Calculated properties

r2SCAN predicts that the magnesium oxide Mg2O [#11] has a density of 2.64 g/cm^3, a formation energy with respect to competing phases of 57 meV/atom, an E_coh of 4.01 eV atom⁻¹ and a total density of states (TDOS) at EF of 0.13 per eV per atom.

r2SCAN gives the scandium gallium arsenide ScGa5As [#8] a density of 5.61 g/cm^3, a formation energy with respect to competing phases of 60 meV/atom, an E_coh of 3.41 eV atom⁻¹ and a total density of states (TDOS) at EF of 0.24 per eV per atom.

r2SCAN+rVV10 gives the ruthenium selenide RuSe2 [#11] a density of 7.11 g/cm^3 and an E_coh of 4.44 eV atom⁻¹. In the lab, RuSe2 (Pa-3) shows a cohesive energy of 4.59 eV per atom (heats of formation). In the lab, RuSe2 (pyrite, Pa-3) shows a density of 8.25 g/cm³.

r2SCAN+rVV10 gives vacancy-ordered double perovskite Cs2SnBr6 a density of 4.58 g/cm^3, a formation energy with respect to competing phases of -88 meV/atom and an E_coh of 3.01 eV atom⁻¹.